LiYS2 (I41/amd) by LAK => calculated band gap 2.72 eV
Cu3Zn (Pmm2) by revTPSS => density of states within about 0.2 eV of the Fermi energy 0.260 states/eV per atom, Fermi-surface average of vF 9.937 10⁵ m/s
Sr2Au (Pnnm) by PBEsol => density of states within about 0.2 eV of the Fermi energy 0.582 states/eV per atom
KRhSe2 (P-3m1) by r²SCAN => ΔHf -0.87 eV atom⁻¹
MgThIBr5 (Cm) by r2SCAN+D3(BJ) => hole conductivity effective mass (directional harmonic mean) 2.039 m_e, highest Γ-point phonon frequency of the simulation cell 291.3 cm-1, ΔH_mix relative to MgThI6 (P-31m) and MgThBr6 (P-31m) 3.000 meV/atom
ordered Sr2Sb0.25As0.75 (Amm2) by PBEsol => average volume per atom 32.7 Å³ per atom
TlInMo2O8 (P-3m1) by rev-vdW-DF2+U (remark: doubtful) => average electron effective mass 3.66 m_e
In2GaP3 (I-4m2), at 4 GPa by r²SCAN => ΔV/V0 -4.759 %